{"formula": "S on Si's site with added H near the interface of pseudomorphic Si0.75Ge0.25 on Si(001)", "case": "3.4 Å into the Si from interface 1", "xc": "HSE", "remark": "one site in one model; not checked against measurements", "binding energy (positive if bound) relative to interstitial H 6.8 Å into the Si (Fermi level at the VBM of Si0.75Ge0.25) [eV]": 1.18, "binding energy (positive if bound) relative to interstitial H 6.8 Å into the Si (Fermi level at mid-gap of Si0.75Ge0.25) [eV]": 1.87, "binding energy (positive if bound) relative to interstitial H 6.8 Å into the Si (Fermi level at the CBM of Si0.75Ge0.25) [eV]": 1.41}